Simulation summary

Calculations on a substitutional N impurity at the S site in K2Li2SSe (space group P4mm) (substitution level 1/4) with DFT-r2SCAN yield a net spin magnetization integrated over the cell of 1 μ_B and a largest local spin magnetic moment μ_spin of 0.718 μ_B.

With DFT-r2SCAN, we obtain for Cu4Bi4Hf2O8Se3S (space group Amm2) a mass density of 9.227 g cm⁻³, a mean nearest-neighbour distance of 2.313 Å, a cell length a of 5.298 Å, a b lattice parameter of 5.297 Å, a lattice parameter c of 23.65 Å and an average distance from Se to its 4 nearest neighbors of 2.498 Å.

Calculations on ordered AlP0.5As0.5 (space group R-3m) with DFT-PBEsol yield a near-Fermi-level density of states (DOS, window half-width ≈ 0.4 eV) of 0.317 states/eV per atom, a modulus of rigidity (Hill average) of 50.52 GPa, a VRH Young's modulus of 129.3 GPa, a C11 of 163.4 GPa, a C12 of 61.63 GPa and a C13 of 71.15 GPa.

With TASK, we obtain for a neutral P antisite on the Sb site (site 1 of 2) in B4PAsSb2 (space group Pmm2) (supercell of 64 atoms) a calculated largest energy gap near the Fermi level of 0.459 eV and a calculated occupied-unoccupied gap of 0.459 eV.